Simulation summary

At the PET-OMat-S (machine-learned potential) level, TiTa2NbO8 in C2/m shows a bulk modulus of 207 GPa.